DFT results

When the (010) surface of Y6CuSe3S2 in C2/m (11.9 Å film) is calculated with HISS, the calculated band gap is 0.00 eV.

When rock-salt mercuric telluride is calculated with HISS, the calculated band gap is 0.00 eV. In experiments on HgTe (F-43m), the band gap is 0.0 eV (300 K).

We ran HSE on CrMo₂W(110) in P4/mmm (6.5 Å thick) and found that its calculated band gap is 0.00 eV.

We ran TM on the (110) surface of ScZrRh2 in Fm-3m (11.4 Å film) and found that its calculated band gap is 0.00 eV.

When Pb3S2Se in Immm is calculated with r²SCAN, the calculated band gap is 0.66 eV.

We ran HSE on a (001) film of YMnGe (about 14 Å thick (on the ordered crystal's own axes)) and found that its calculated band gap is 0.00 eV.

When a 2D sheet of LaH₂I in R3̄m (1L nanosheet) is calculated with r²SCAN+D3(BJ), the calculated band gap is 2.60 eV.

When CdMg₂S₂Te in Cm is calculated with GGA-PBEsol, the calculated band gap is 0.00 eV.

We ran HSEsol on Al₄Zn₄Ag₃(100) in P1̄ (4.7 Å thick) and found that its calculated band gap is 0.00 eV.

When a (112̄0) slab of Al₃GaP₃As (around 10 Å in thickness, indices relative to the ordered structure's axes, outermost As exchanged for N) is calculated with HSE, the calculated band gap is 2.55 eV.

When Hg4Zn4SeSTe6 in P1 is calculated with GGA-PBEsol, the calculated band gap is 0.00 eV.

We ran DD-r²SCANH on magnesium telluride (MgTe) in P4₂/mnm and found that its calculated band gap is 3.98 eV. As measured, MgTe (phase not stated) has a band gap of 3.6 eV.